Simulation summary

| crystal | symmetry | functional | remark | spontaneous magnetization [T] | lowest energy among non-FM spin configurations, referenced to FM [meV per magnetic atom] |
|---|---|---|---|---|---|
| nickel tantalate (NiTa₂O₆) | No. 60 | r²SCAN+U | the magnetic order is undecided | 0.23 | 0.0 |
| WMoO4 | Cmmm | r²SCAN+U | - | 0.00 | -9 |